Computed values

Task: estimate the PET-OMAD-S (machine-learned potential) result for WRe$_3$B$_8$ in Imm2 ((001) biaxial strain, ε = +2.4%).
Answer: E$_{strained}$ − E$_{unstrained}$ 24.69 meV atom⁻¹ and direction-averaged in-plane stress σ$_{ip}$ (positive for tension) 17.48 GPa

Task: estimate the PBE result for PbSi$_2$C$_3$ in Imm2 (+0.8% uniaxial deformation along [010]).
Answer: E$_{strained}$ − E$_{unstrained}$ 0.806 meV atom⁻¹ and uniaxial stress (tension positive) 2.641 GPa

Q: What does PBE+D3(BJ) give for LuOI in P4/nmm ((001) biaxial strain, ε = -2%)?
A: The E$_{strained}$ − E$_{unstrained}$ is 9.906 meV atom⁻¹ and the direction-averaged in-plane stress σ$_{ip}$ (positive for tension) is -3.536 GPa.

Task: estimate the PBE result for Sr$_2$InSbN$_4$ in C2/m ((001) biaxial strain, ε = -0.75%).
Answer: E$_{strained}$ − E$_{unstrained}$ 1.211 meV atom⁻¹ and direction-averaged in-plane stress σ$_{ip}$ (positive for tension) -1.651 GPa

Q: What does PBE give for tetragonal ordered In$_{0.25}$Ga$_{0.25}$Al$_{0.5}$P in P$\bar{4}$2m (ε_[001] = -2.4%, uniaxial)?
A: The E$_{strained}$ − E$_{unstrained}$ is 2.980 meV atom⁻¹ and the uniaxial stress (tension positive) is -1.733 GPa.

Q: What does PET-OMAD-S (machine-learned potential) give for CsCl-type CsAu in Pm$\bar{3}$m (-1% uniaxial deformation along [110])?
A: The E$_{strained}$ − E$_{unstrained}$ is 0.263 meV atom⁻¹ and the uniaxial stress (tension positive) is -0.227 GPa.

Task: estimate the PBEsol result for CuIn3As2Se2 in P-4m2 (+3% uniaxial strain along [110], other dimensions held).
Answer: E$_{strained}$ − E$_{unstrained}$ 5.055 meV atom⁻¹

Q: What does MACE-MPA-0+D3(BJ) (machine-learned potential) give for anatase HfO$_2$ in I4$_1$/amd ((001) biaxial strain, ε = +1%)?
A: The E$_{strained}$ − E$_{unstrained}$ is 2.269 meV atom⁻¹ and the direction-averaged in-plane stress σ$_{ip}$ (positive for tension) is 2.598 GPa.

Task: estimate the PBEsol result for ScInAlGaO$_6$ in R3 ((0001) biaxial strain, ε = -1.5%).
Answer: E$_{strained}$ − E$_{unstrained}$ 6.498 meV atom⁻¹

Task: estimate the PET-MAD-S 1.6 (machine-learned potential) result for ZrTi$_2$MoN$_4$ in R3m (strained +2.25% in shear between [0001] and [1$\bar{1}$00]).
Answer: E$_{strained}$ − E$_{unstrained}$ 2.774 meV atom⁻¹ and shearing stress (τ) 3.898 GPa

Q: What does PET-MAD-S 1.6 (machine-learned potential) give for CdSnF$_6$ in R$\bar{3}$ ((0001) biaxial strain, ε = +4.5%) (remark: doubtful: it relaxed to a cell whose proportions differ from the given one's by over 8%)?
A: The E$_{strained}$ − E$_{unstrained}$ is 2.781 meV atom⁻¹ and the direction-averaged in-plane stress σ$_{ip}$ (positive for tension) is 0.542 GPa.

Task: estimate the PBE result for Ca2CdGeO5 in Pmm2 (+4.5% shear strain between [100] and [001]).
Answer: E$_{strained}$ − E$_{unstrained}$ 0.968 meV atom⁻¹ and shearing stress (τ) 0.353 GPa

Q: What does PET-OMat-S (machine-learned potential) give for Ta$_3$Mn$_3$Sb$_2$ in Pmm2 ((010) biaxial strain, ε = -2.4%)?
A: The E$_{strained}$ − E$_{unstrained}$ is 16.36 meV atom⁻¹ and the direction-averaged in-plane stress σ$_{ip}$ (positive for tension) is -6.872 GPa.

Task: estimate the PBEsol+D4 result for cubic perovskite LaAlO$_3$ (-3% [001] uniaxial strain, lateral dimensions fixed).
Answer: E$_{strained}$ − E$_{unstrained}$ 12.18 meV atom⁻¹ and uniaxial stress (tension positive) -12.83 GPa

Q: What does PBE give for CuBiOTe in P4/nmm ((001) biaxial strain, ε = +0.5%)?
A: The E$_{strained}$ − E$_{unstrained}$ is 0.290 meV atom⁻¹ and the direction-averaged in-plane stress σ$_{ip}$ (positive for tension) is 0.570 GPa.

Q: What does PBE give for HfNbSi2O8 in P2 (-2.4% uniaxial strain along [100])?
A: The E$_{strained}$ − E$_{unstrained}$ is 3.087 meV atom⁻¹ and the uniaxial stress (tension positive) is -3.486 GPa.

Task: estimate the r2SCAN result for KO$_3$Cl in Pnma (strained +2.25% in shear between [001] and [100]).
Answer: E$_{strained}$ − E$_{unstrained}$ 0.204 meV atom⁻¹ and shearing stress (τ) 0.175 GPa

Q: What does PBEsol give for Sc2InAl2N5 in I4/mmm (+2% uniaxial strain along [001], other dimensions held)?
A: The E$_{strained}$ − E$_{unstrained}$ is 4.028 meV atom⁻¹ and the uniaxial stress (tension positive) is 6.114 GPa.

Task: estimate the PBEsol result for AgAlTe2 in Pm (+3% uniaxial strain along [100]).
Answer: E$_{strained}$ − E$_{unstrained}$ 1.394 meV atom⁻¹ and uniaxial stress (tension positive) 0.480 GPa

Q: What does PBEsol give for YLuAl2O6 in P-3m1 (-3.6% biaxial strain in the (0001) plane)?
A: The E$_{strained}$ − E$_{unstrained}$ is 26.22 meV atom⁻¹ and the direction-averaged in-plane stress σ$_{ip}$ (positive for tension) is -10.71 GPa.

Q: What does PBEsol give for TiSiO4 in Cmmm (+3% biaxial strain in the (001) plane)?
A: The E$_{strained}$ − E$_{unstrained}$ is 20.39 meV atom⁻¹ and the direction-averaged in-plane stress σ$_{ip}$ (positive for tension) is 11.35 GPa.

Q: What does PET-MAD-S 1.6+D3(BJ) (machine-learned potential) give for Al$_3$AsSb$_2$ in P3m1 ((11$\bar{2}$0) biaxial strain, ε = +1.5%)?
A: The E$_{strained}$ − E$_{unstrained}$ is 4.143 meV atom⁻¹ and the direction-averaged in-plane stress σ$_{ip}$ (positive for tension) is 1.669 GPa.

Task: estimate the PET-OMat-S+D3(BJ) (machine-learned potential) result for rhombohedral ordered InTe$_{0.125}$S$_{0.125}$Se$_{0.75}$ in R3m ((0001) in-plane biaxial strain of -3%, no out-of-plane cell relaxation).
Answer: E$_{strained}$ − E$_{unstrained}$ 14.79 meV atom⁻¹ and direction-averaged in-plane stress σ$_{ip}$ (positive for tension) -2.839 GPa

Q: What does PET-OMat-S (machine-learned potential) give for FeMnNi in Fmm2 (+2% uniaxial strain along [100], other dimensions held)?
A: The E$_{strained}$ − E$_{unstrained}$ is 1.919 meV atom⁻¹ and the uniaxial stress (tension positive) is 2.690 GPa.

Q: What does CHGNet 0.3.0 (machine-learned potential) give for Mg3 S1 Se1 Te1 in P3m1 ([11-20] axis strained uniaxially by -1%)?
A: The E$_{strained}$ − E$_{unstrained}$ is 0.197 meV atom⁻¹ and the uniaxial stress (tension positive) is -0.215 GPa.

Task: estimate the MACE-MPA-0 (machine-learned potential) result for HfZrGe$_2$O$_8$ in I$\bar{4}$ (-4.5% uniaxial deformation along [001]).
Answer: E$_{strained}$ − E$_{unstrained}$ 17.69 meV atom⁻¹ and uniaxial stress (tension positive) -12.18 GPa

Task: estimate the PBE result for monoclinic ordered In$_{0.25}$Ga$_{0.25}$Al$_{0.5}$N in Cm (ε_[001] = +3%, uniaxial).
Answer: E$_{strained}$ − E$_{unstrained}$ 8.226 meV atom⁻¹ and uniaxial stress (tension positive) 7.318 GPa

Q: What does PET-MAD-S 1.6 (machine-learned potential) give for KLi$_2$BN$_2$ in I4/mmm ((110) biaxial strain, ε = +1%)?
A: The E$_{strained}$ − E$_{unstrained}$ is 1.040 meV atom⁻¹ and the direction-averaged in-plane stress σ$_{ip}$ (positive for tension) is 1.445 GPa.

Q: What does MACE-MPA-0 (machine-learned potential) give for CoNi in P4/mmm (+0.75% biaxial strain in the (001) plane)?
A: The E$_{strained}$ − E$_{unstrained}$ is 1.014 meV atom⁻¹ and the direction-averaged in-plane stress σ$_{ip}$ (positive for tension) is 1.927 GPa.

Task: estimate the MACE-MPA-0 (machine-learned potential) result for Fe$_7$Co in C2/m (+1.5% uniaxial deformation along [001]).
Answer: E$_{strained}$ − E$_{unstrained}$ 2.608 meV atom⁻¹ and uniaxial stress (tension positive) 4.667 GPa

Q: What does PET-OMat-S (machine-learned potential) give for In$_2$GaAl$_3$N$_6$ in Cm (ε$_{biax}$ = -2.25% in the (001) plane, all other strains zero)?
A: The E$_{strained}$ − E$_{unstrained}$ is 15.83 meV atom⁻¹ and the direction-averaged in-plane stress σ$_{ip}$ (positive for tension) is -9.447 GPa.

Task: estimate the Stillinger-Weber (force field) result for CdHg4S5 in R3m (-0.8% biaxial strain in the (0001) plane).
Answer: E$_{strained}$ − E$_{unstrained}$ 1.199 meV atom⁻¹ and direction-averaged in-plane stress σ$_{ip}$ (positive for tension) -0.962 GPa